{"compound": "amorphous HfO2 with 6.7 OH per nm²", "system": "O atom (in Cl4MoO; bonded to Mo) of reacted MoOCl4 (split into Cl3MoO (on O) and Cl (on Hf)), coverage 0.84 per nm²", "method": "r2SCAN on r2SCAN+rVV10 geometries", "remark": "one small patch, and a learned potential made the glass; other products may be lower; less sure, as electrons probably drifted into a level that the hole pulls down", "O Bader charge (core-hole state, incl. hole charge) [e]": -0.50, "gain in QTAIM electron population of the adsorbate due to the core hole (exaggerates the charge transfer)": 0.26}
{"compound": "SiO2(101) (α-cristobalite, single SiOH: 4.9 nm⁻²)", "system": "surface O atom (bonded to Si, and to Hf of the adsorbate; 0.4 Å below the adsorbate-free surface's top heavy atom) beside the adsorbed product of the step Hf-O-H* + SiMe3(NMe2) → Hf-O-SiMe3* + HNMe2 (earlier: HfCl4 binds at O-H and loses Cl as HCl, then H2O replaces the grafted group's Cl with OH, releasing HCl (three times)), areal coverage of 0.61 per square nanometer", "method": "r2SCAN on r2SCAN+rVV10 geometries", "remark": "the product may have lower forms", "ground-state Bader charge of O [e]": -1.45, "O Bader charge (core-hole state, incl. hole charge) [e]": -0.83}
{"compound": "pristine (0001) facet of α-phase Al2O3", "system": "surface O atom (bonded to Al, and to Hf of the adsorbate; 2.1 Å above the adsorbate-free surface's top heavy atom) beside the adsorbed product of the step HfCl3* → HfCl2* + Cl* (earlier: HfCl4 dissociates at its bond to Cl), areal coverage of 0.73 per square nanometer", "method": "r2SCAN on r2SCAN+rVV10 geometries", "remark": "the product may have lower forms", "ground-state Bader charge of O [e]": -1.34, "O Bader charge (core-hole state, incl. hole charge) [e]": -0.77}